{"formula": "β-ZrF4(100) with one added ZrF4 unit", "case": "reaction Zr* + 4 F* + Si(CH3)3(OCH3)(g) → ZrF3(OCH3)(g) + SiF(CH3)3(g) at the added Zr atom (originally bonded to 6 F), 1.54 nm² cell", "xc": "HSE06-D3(BJ)//r²SCAN+rVV10", "remark": "r2SCAN+rVV10 missed its lab check on which materials etch", "ΔE_overall per atom removed [eV]": 1.45}
{"formula": "α-AlF3(01-12) at its fivefold site", "case": "reaction Al* + 3 F* + 2 NH3(g) → Al vacancy + AlF3(NH3)2(g) at a top Al atom (originally bonded to 5 F), 1.92 nm² cell", "xc": "rev-vdW-DF2//r²SCAN+rVV10", "remark": "not checked against measurements", "ΔE_overall per atom removed [eV]": 2.21}